{"compound": "non-crystalline In-Ga oxide of metal composition In:Ga = 1:2", "system": "random O atom, free of defects", "method": "r²SCAN with a full core hole", "remark": "such values missed their lab check; a learned potential made the glass", "1-standard-deviation spread in the center of gravity of the O K-edge absorption spectrum over 64 sites [eV]": 0.32, "E_centroid (O K-edge XAS, 528–548 eV, 1 eV broadening, calibrated to expt. ZnO peak, avg. of the 12 sites bonded to 3 Ga) [eV]": 538.91, "centroid of the O K-edge X-ray absorption spectrum from 528 to 548 eV, broadened by 1 eV, aligned to the experimental peak of ZnO and averaged over the 16 O sites coordinated by 2 In and 1 Ga [eV]": 538.47, "centroid of the O K-edge X-ray absorption spectrum from 528 to 548 eV, broadened by 1 eV, aligned to the experimental peak of ZnO and averaged over the 8 O sites coordinated by 2 In and 2 Ga [eV]": 538.54, "centroid of the O K-edge X-ray absorption spectrum from 528 to 548 eV, broadened by 1 eV, aligned to the experimental peak of ZnO and averaged over the 4 O sites coordinated by 3 In and 1 Ga [eV]": 538.57, "centroid of the O K-edge X-ray absorption spectrum from 528 to 548 eV, broadened by 1 eV, aligned to the experimental peak of ZnO and averaged over the 21 O sites coordinated by 1 In and 2 Ga [eV]": 538.77}